DFT results

r²SCAN gives Mg$_3$WPt$_{12}$ (#123) an a-axis length of 3.932 Å, a unit-cell edge length c of 15.74 Å, a ρ$_{calc}$ of 17.73 g/cm³ and a ⟨d$_{NN}$⟩ of 2.752 Å.